Computed values

ordered Zr$_{0.5}$Ti$_{0.5}$Se$_{2}$ (P2/m, #10) by OFR2 => density of states within about 0.2 eV of the Fermi energy 0.113 states/eV per atom